According to PBEsol on HSE06+D3(BJ) geometries, the mean line of the regular S atoms inside the monolayer MoS2 in a stack of a-Al2O3/ML-MoS2 (remark: one small model of the interface) has a SD of the initial-state S 2p CLS over atomic sites of 0.05 eV.